Calculated properties

MACE-MPA-0 (machine-learned potential) run on In2Al2SbAs3 in No. 115, +1.5% strain applied along the [001] axis finished: E(ε) − E(0) = 0.827 meV atom⁻¹, applied uniaxial stress (σ > 0 for tension) = 0.657 GPa
N12 run on Sn4STe3 in R-3m, +2% uniaxial strain along [11-20] finished: E(ε) − E(0) = 1.682 meV atom⁻¹, applied uniaxial stress (σ > 0 for tension) = 0.938 GPa
DFT-PBEsol run on ordered Mg0.5Zn0.5O in No. 65, biaxial ε∥ = +0.75%, (001) plane finished: E(ε) − E(0) = 0.464 meV atom⁻¹, ⟨σ∥⟩ (tension positive) = 0.986 GPa
CHGNet 0.3.0 (machine-learned potential) run on Ag6AsPS8 in No. 6, -0.8% strain applied along the [100] axis finished: E(ε) − E(0) = 0.029 meV atom⁻¹, applied uniaxial stress (σ > 0 for tension) = -0.069 GPa
PET-MAD-S 1.6 (machine-learned potential) run on NbFeSb in F-43m, -2% biaxial strain in the (001) plane finished: E(ε) − E(0) = 16.25 meV atom⁻¹, ⟨σ∥⟩ (tension positive) = -7.696 GPa
AM05 run on GeSi10C in P3m1, -3% biaxial strain in the (0001) plane, other dimensions held finished: E(ε) − E(0) = 24.96 meV atom⁻¹, ⟨σ∥⟩ (tension positive) = -7.615 GPa
PBEsol+D3 run on RbKCaSnO4 in No. 10, under biaxial strain of +3% in the (001) plane, other dimensions fixed finished: E(ε) − E(0) = 18.07 meV atom⁻¹, ⟨σ∥⟩ (tension positive) = 6.053 GPa
MACE-MPA-0 (machine-learned potential) run on Ruddlesden-Popper dibarium stannate, -1% strain applied along the [110] axis finished: E(ε) − E(0) = 0.746 meV atom⁻¹, applied uniaxial stress (σ > 0 for tension) = -1.418 GPa
BLYP run on GaGeP in No. 156, shear strain of +4.5% between the [0001] and [11-20] directions finished: E(ε) − E(0) = 5.991 meV atom⁻¹, shearing stress (τ) = 1.834 GPa
MACE-MPA-0 (machine-learned potential) run on Ca2MgN2 in No. 12, biaxial ε∥ = -1%, (001) plane finished: E(ε) − E(0) = 1.444 meV atom⁻¹, ⟨σ∥⟩ (tension positive) = -1.346 GPa
PET-OMat-S (machine-learned potential) run on NiZrF6 in Fm-3m, -0.75% biaxial strain in the (001) plane finished: E(ε) − E(0) = 1.287 meV atom⁻¹, ⟨σ∥⟩ (tension positive) = -1.710 GPa
PET-MAD-S 1.6 (machine-learned potential) run on ordered Sn0.125Si0.875 in No. 115, biaxial ε∥ = +1.2%, (001) plane finished: E(ε) − E(0) = 2.561 meV atom⁻¹, ⟨σ∥⟩ (tension positive) = 1.552 GPa
mBEEF run on hexagonal lanthanum(III) oxide in No. 164, +1.5% strain applied along the [1-100] axis finished: E(ε) − E(0) = 0.433 meV atom⁻¹, applied uniaxial stress (σ > 0 for tension) = 0.745 GPa
BEEF-vdW run on zirconium(IV) sulfide (ZrS2) in No. 186, biaxial ε∥ = -3%, (0001) plane finished: E(ε) − E(0) = 21.43 meV atom⁻¹, ⟨σ∥⟩ (tension positive) = -4.744 GPa
BLYP run on wurtzite MgTe in P63mc, -3% uniaxial strain along [11-20] finished: E(ε) − E(0) = 4.056 meV atom⁻¹, applied uniaxial stress (σ > 0 for tension) = -1.193 GPa
PET-OMat-S (machine-learned potential) run on Li2Ga2Se3Te in C2, -1% biaxial strain in the (010) plane finished: E(ε) − E(0) = 0.812 meV atom⁻¹, ⟨σ∥⟩ (tension positive) = -0.525 GPa